ZnBeSe2 (Pmc21) by LMBJ (remark: doubtful) → electron effective mass 0.24 m_e
ZnCdMg2S4 (P1) by r2SCAN → electron effective mass 0.22 m_e
C6H12N3OP (R3m), at 4 GPa by PBEsol+D3(BJ) → electron effective mass 0.93 m_e
Zn3Hg3SSe5 (P3m1) by TASK → electron effective mass 0.11 m_e